Calculated properties

Q: What does r2SCAN meta-GGA give for a Zn atom (bonded to 3 O; to 4 O without the defect; 2.55 Å from the defect) at an O vacancy (charge +2; the missing O was bonded to 1 In, 1 Ga and 1 Zn; nearest metals Ga at 2.4 Å, Zn at 2.6 Å, In at 2.6 Å, Ga at 2.8 Å and Ga at 2.9 Å) in amorphous In-Ga-Zn-O (In:Ga:Zn = 1:4:1) (remark: not checked against measurements; a learned potential made the glass; without the cell's charged background, about 0.2 eV higher per unit of positive charge; with the core hole its sign may differ)?
A: The Zn 1s binding energy shift in the initial-state approximation, relative to the Zn mean in the pristine film is 0.46 eV and the initial-state Zn 1s core-level binding energy shift relative to the same atom in the defect-free structure is 0.96 eV.

Task: estimate the transition-state theory on PBEsol result for a single Sn adatom at a close-packed step of Nb(110) (remark: the same calculation in r2SCAN+rVV10 missed its lab check on barriers).
Answer: k_terrace per path for hopping (T = 25 °C) 1.3e+08 s⁻¹, k_terrace per path for hopping (T = 100 °C) 8.2e+08 s⁻¹, k_terrace per path for hopping (T = 250 °C) 6.9e+09 s⁻¹ and k_terrace per path for hopping (T = 400 °C) 2.3e+10 s⁻¹

Q: What does HSE06 hybrid DFT give for a Beᵢ center in c-boron arsenide (in the lowest-energy configuration along its migration path) (remark: not checked against measurements)?
A: The one third of the trace of the isotropic elastic dipole tensor, Tr(P)/3, in the +2 charge state with the Fermi energy at the valence-band edge (positive if the defect expands the lattice) is 6.2 eV.

Q: What does HISS give for a Tc_Si center in α-quartz silica (space group P3₂21, trigonal) (net magnetization 3 μB (q = 0), 4 μB (q = -1)) (remark: such barriers missed their lab check, and real ones can be far lower)?
A: The Eb (Marcus), electron capture, q = 0 is 0.49 eV and the Marcus barrier for hole capture in charge state -1 is 2.05 eV.

Task: estimate the HSE06 on r²SCAN+rVV10 geometries result for polar orthorhombic HfO₂ (space group Pca2_1) with 3.12% of the cations replaced by Sr and 3.12% by Mo (no applied stress, one quasirandom Hf₃₀SrMoO₆₄ supercell, single-domain homogeneous reversal by way of the T phase (P4_2/nmc)).
Answer: calculated energy gap (at the transition state) 3.47 eV

Task: estimate the RPBE result for PtAl2 (space group Fm-3m) (fluorite-type structure, in tension along [210], other stresses relaxed) (remark: not checked against measurements; in r2SCAN an instability sets in before the peak).
Answer: nominal tensile strain at the stress maximum 32.5 %

Q: What does CCSD(T)//ωB97X-D3(BJ) give for the gas-phase protolysis AlH(CH3)(NH2) + NH3 → AlH(NH2)2 + CH4 (remark: the same calculation in ωB97M-V missed its lab check on activation energies)?
A: The activation enthalpy at 298 K relative to the separated reactants on the singlet surface is 42.3 kJ/mol.

Q: What does PBEsol on rescaled r²SCAN geometries give for a free-standing (100) slab, 0.67 nm thick, of tetragonal niobium phosphide (space group I4₁md, tetragonal) (thickness: 4 atomic layers, adsorbate: O (ordered, top side only), coverage: 2.6 atoms/nm²) (remark: not checked against measurements)?
A: The adsorption energy per O atom relative to ½ O₂ (negative = bound, no ZPE) is -5.19 eV.

Task: estimate the GGA-PBEsol result for tetragonal (P42/nmc) HfO₂ co-doped with 12.5 at.% Al and 6.25 at.% W (cation basis) (σ = 0, single SQS configuration, Hf₂₆Al₄W₂O₆₄) (remark: not checked against measurements; the tetragonal cell is distorted, and is tetragonal only on average).
Answer: min(apc, bpc, cpc) 5.007 Å, middle pseudocubic lattice parameter 5.027 Å and longest pseudocubic lattice parameter 5.191 Å

Task: estimate the rev-vdW-DF2 result for the reaction SiCl* → Cl* + Si* on Ru/Si-terminated CsCl-type RuSi(110) precovered with 14.4 Si per nm² (A = 0.97 nm²) (remark: this method missed its lab check on clean surfaces' barriers; the barrier may be too high, as the path starts above the reactants' lowest state; the saddle has no imaginary mode on a rigid slab; the surface itself rearranges).
Answer: ΔEa,app (covered − clean), with gas-phase reference states 0.67 eV

Q: What does r²SCAN on r²SCAN+rVV10 geometries give for an N atom (in C11H24N3Zr; bonded to 2 C and Zr; N-C 1.44 to 1.45 Å, N-Zr 2.02 Å) of reacted ZrCp(NMe2)3 (turned into C11H24N3Zr (with H from the slab, on O)) on hydroxylated anatase TiO₂(001) at a terminal OH coverage of 4.7 nm⁻² (θ = 0.78 nm⁻²) (remark: the real surface's full reconstruction is left out; other products may be lower)?
A: The initial-state Bader charge of N (no core hole) is -1.27 e, the Bader charge of N with the core hole (hole charge included) is -1.19 e and the extra electrons in the adsorbate's Bader volumes with the core hole relative to the ground state (overestimate of charge transfer) is 0.10.

Q: What does r²SCAN-D4//ωB97X-D3(BJ) give for the gas-phase dissociation CoH(cod) → Co(cod) + H (cod: 1,5-cyclooctadiene) (remark: not checked against measurements; a ground state's spin is unsure)?
A: The 0 K bond dissociation energy is 2.50 eV.